Simulation summary

Q: What does DFT-r2SCAN give for a suspended (100)-oriented film, 0.8 nm in thickness, of copper dialuminide (I4/mcm, no. 140) (8-layer slab, Al-terminated on both sides, outermost Al–Al interlayer spacing 1.09 Å before relaxation, ordered N adlayer on the top surface at 3.5 atoms/nm²) (remark: not checked against measurements; partly reconstructed from the ideal cut)?
A: The adsorption energy per N atom (against ½ N2, negative if bound, without zero-point energy) is -1.27 eV.